Calculated properties

largely disordered PtY/amorphous HfO2, with 7 O/nm² at the interface | r2SCAN meta-GGA (remark: a learned potential made the glass; this method failed its lab check) | effective work function: 3.941 eV
Be incorporated on Al or Ga sites at the AlAs/GaAs(001) heterojunction interface, impurity sheet density 1.56×10¹⁴ cm⁻² | HSE06 hybrid DFT | energy for Ga-site substitution in the GaAs interior with respect to the main interfacial site: -0.06 eV | relative energy for Ga-site substitution in the fourth GaAs atomic layer (main interface site = 0): 0.00 eV | energy at the Ga site in the second atomic layer of GaAs relative to the main interface site: 0.07 eV | energy for Al-site substitution in the AlAs interior with respect to the main interfacial site: 0.34 eV
Ag(111) on Li-ended LiAlO2(101) (γ-LiAlO2 structure) | r²SCAN+rVV10 with HSE06 band edges | n-type barrier height: 3.21 eV
β-Al0.25Ga1.75O3/β-Al1.5In0.5O3 on β-AlGaO3(001) | a dielectric-dependent hybrid + SOC | ΔE_c (β-Al1.5In0.5O3 relative to β-Al0.25Ga1.75O3): 0.509 eV | calculated bandgap of β-Al0.25Ga1.75O3: 5.453 eV | calculated bandgap of β-Al1.5In0.5O3: 6.143 eV
α-V3S(100) grown on orthorhombic GeS(100) | r²SCAN+rVV10 | minimum distance across the interface d_min: 2.32 angstrom | interface dipole barrier: -0.15 eV
ReB2(10−10) covered by NiAl(110) | r²SCAN+rVV10 | work of separation W_sep: 3.86 J/m² | interfacial work of adhesion (bounded above by 2γ of the metal): 3.86 J/m² | vertical distance across the interface: 1.89 angstrom
amorphous BaO on SiGe | dielectric-dependent PBE0 (remark: a learned potential made the glass; this method failed its lab check) | calculated E_g of the dielectric: 3.696 eV
P-4m2 InGaP2(100) [zincblende (110)] on F-43m GaAs(110) | r²SCAN+rVV10 with dielectric-dependent hybrid r²SCAN band edges (remark: not checked against measurements) | ΔE_v (InGaP2 relative to GaAs): -0.37 eV | ΔE_c (InGaP2 relative to GaAs): 0.17 eV [observed: the interface of GaAs with Ga0.5In0.5P: conduction band offset = 80 meV (Ga0.5In0.5P's edge is the higher, composition x about 0.5, photoluminescence); the interface of In0.5Ga0.5P with GaAs: valence band offset = 0.24 eV (in size, capacitance profiling)]
chalcopyrite AgGaTe2(103) on top of chalcopyrite AgAlTe2(103), coincidence cell 3 | r²SCAN+rVV10 (remark: not checked against measurements) | ΔE_v (AgGaTe2 relative to AgAlTe2): 0.27 eV | ΔE_c (AgGaTe2 relative to AgAlTe2): -0.69 eV
stannite Cu2CdGeTe4(001) on top of cubic BaZrO3(100) | r²SCAN+rVV10 with HSE06 band edges | ΔE_v (Cu2CdGeTe4 relative to BaZrO3): 2.08 eV | ΔE_c (Cu2CdGeTe4 relative to BaZrO3): -2.07 eV
B2 TiTc(100) grown on rhombohedral KPrTe2(10-14) | r²SCAN+rVV10 | minimum distance across the interface d_min: 2.70 angstrom | interface dipole barrier: 0.46 eV
crystalline Nb3MoN4/amorphous HfO2, with 4.5 O/nm² at the interface | r2SCAN meta-GGA (remark: a learned potential made the glass) | vacuum WF of the gate electrode with the dielectric removed: 6.087 eV
GaP(001) contacted by TiSi | r²SCAN with HSE06 band edges (remark: this method failed a lab check: a barrier's change between two contacts on one III–V crystal; this method failed a lab check: a barrier's change between two nitrides or other such compounds on Si or Ge) | n-type barrier height: 1.07 eV | p-type barrier height: 1.16 eV
Pm-3m Ti3AlC(110) on P-1 Te3SeO8(001) | r²SCAN+rVV10 with HSE06 band edges (remark: this method failed a lab check: a barrier's change between two metals on one substrate) | n-type barrier height: 1.23 eV | p-type barrier height: 2.69 eV
Fm-3m NdSe(100) on P-6m2 InSe(0001) | r²SCAN+rVV10 (remark: this method failed a lab check: work of separation) | work of separation W_sep: 0.91 J/m²
P-4m2 HgCdTe2(112) [zincblende (110)] on P-3m1 HfS2(0001) | r²SCAN+rVV10 with HSE06 band edges | ΔE_v (HgCdTe2 relative to HfS2): 1.52 eV | ΔE_c (HgCdTe2 relative to HfS2): 0.11 eV